{"compound": "La3Ni2N3P2", "space_group": "I4/mmm", "method": "DFT (r2SCAN)", "atomic volume [Å³ per atom]": 15.5}
{"compound": "Mg9AgIn2", "space_group": "P4/mmm", "system": "mercury dopant on an indium site, sublattice concentration 1/8", "method": "SCAN+rVV10", "remark": "doubtful: it includes the strain energy of another functional's geometry", "substitutional energy [eV]": -0.28}
{"compound": "MoCoP", "space_group": "Pnma", "system": "(100) facet, 11.5 Å thick layer", "method": "HISS", "average DOS within approximately ±0.2 eV of the Fermi level [states/eV per atom]": 0.401}
{"compound": "CaAgF4", "space_group": "C2/c", "system": "neutral silver-site vacancy, calculated in a cell of 24 atoms", "method": "hybrid DFT (HSE06)", "computed largest spacing between adjacent energy levels near the Fermi level [eV]": 4.306, "computed E_LUMO − E_HOMO [eV]": 0.090, "total magnetization of the cell [μB]": 1, "maximum site-projected spin moment [μB]": 0.322}
{"compound": "Mg8In", "space_group": "I4/mmm", "system": "neutral Mg vacancy (next to 1 In and 11 Mg), 27-atom cell", "method": "DFT-PBEsol", "average DOS within approximately ±0.4 eV of the Fermi level [states/eV per atom]": 0.433}
{"compound": "Sc3Pd2Zn3", "space_group": "P-62m", "system": "neutral zinc self-interstitial, calculated in a cell of 24 atoms", "method": "DFT (r2SCAN)", "maximum host-atom displacement [angstrom]": 0.274}
{"compound": "Ni7Ge2Si", "space_group": "I4/mmm", "system": "(100) facet, 5.4 Å thick layer", "method": "r²SCAN+rVV10", "remark": "doubtful: it includes the strain energy of another functional's geometry", "γ_surf [J/m^2]": 2.08}
{"compound": "HfZrVS6", "space_group": "R3", "method": "DFT (r2SCAN)", "average DOS within approximately ±0.4 eV of the Fermi level [states/eV per atom]": 0.346, "spin polarisation near the Fermi level [%]": 84.50, "maximum site-projected spin moment [μB]": 1.179}
{"compound": "Zr2Fe2Cu", "space_group": "C2/c", "method": "PET-OMat-S (machine-learned potential)", "atomic volume [Å³ per atom]": 15.7}
{"compound": "IrRh7", "space_group": "Fm-3m", "system": "neutral rhodium-site vacancy (next to 2 Ir and 10 Rh), calculated in a cell of 32 atoms", "method": "DFT-PBEsol", "average DOS within approximately ±0.4 eV of the Fermi level [states/eV per atom]": 1.322}
{"compound": "Sc2ZrN2", "space_group": "R-3m", "system": "(11-20) facet, 6.4 Å thick layer", "method": "DFT (r2SCAN)", "average DOS within approximately ±0.2 eV of the Fermi level [states/eV per atom]": 0.614}
{"compound": "ordered Sn0.8Ge0.2S0.2Se1.8", "space_group": "Cm", "system": "2D sheet, 2L", "method": "optB88-vdW", "remark": "doubtful", "ionization potential (IP) [eV]": 6.02}
{"compound": "FrLiAg2S2", "space_group": "C2/m", "method": "HSE06+BSE", "Eb (lowest direct exciton) [eV]": 0.677, "energy of the first bright exciton [eV]": 2.719, "onset energy of strong light absorption (abs. coeff. 10/μm) [eV]": 2.575, "reflectance R at λ = 589 nm [%]": 15.93, "real refractive index (589 nm)": 2.329}
{"compound": "RbK2LaBr6", "space_group": "R3", "system": "neutral lanthanum-site vacancy, pure-element reservoirs, 40-atom supercell", "method": "PET-OMat-S (machine-learned potential)", "E_f [eV]": 10.86}
{"compound": "Y4AsPSe2", "space_group": "P2/m", "system": "sulfur dopant on a phosphorus site, sublattice concentration 1/4", "method": "hybrid DFT (HSE06)", "average DOS within approximately ±0.4 eV of the Fermi level [states/eV per atom]": 0.280}
{"compound": "InSbO3", "space_group": "R-3", "system": "2D sheet, 3L", "method": "r²SCAN+D3(BJ)", "electron effective mass [m_0]": 1.91}